First-principles data

Au3 Co1 Sc4 in P4/mmm by r2SCAN -> shear modulus 46.7 GPa, Young's modulus 123 GPa, Poisson ratio 0.32, density 9.31 g/cm³, hydrostatic bulk modulus 113 GPa, universal anisotropy index 0.16
Fe1 Pt3 in Cmmm by r2SCAN -> shear modulus 91.7 GPa, Young's modulus 245 GPa, Poisson ratio 0.33, density 18.1 g/cm³, hydrostatic bulk modulus 244 GPa, universal anisotropy index 0.41; vs experiment: Fe1 Pt3 (isoferroplatinum, Pm-3m): density 18.41 g/cm³ (calculated from X-ray cell)